Calculated properties

| Crystal | Method | Remark | Result |
|---|---|---|---|
| gas-phase dissociative electron attachment e⁻ + ZrCp(OH)2 → ZrCp(OH) + OH⁻ | B2GP-PLYP-D3(BJ)//ωB97X-D3(BJ) | not checked against measurements | thermochemical onset at 0 K 3.74 eV |
| Mo(NH)I* dissociation to MoNI* and H* on the Mo/N termination of β-Mo₂N(001) | harmonic transition-state theory on r2SCAN+rVV10//rev-vdW-DF2 | the same calculation in rev-vdW-DF2 missed its lab check on barriers; the program warned about an electronic state | base-10 logarithm of the forward reaction rate constant in s⁻¹ at 200 °C 2.7; base-10 logarithm of the forward reaction rate constant in s⁻¹ at 300 °C 4.5; base-10 logarithm of the forward reaction rate constant in s⁻¹ at 400 °C 5.8; log10 of the reverse rate constant in s⁻¹ at 300 °C, per site at unit coverages 2.9 |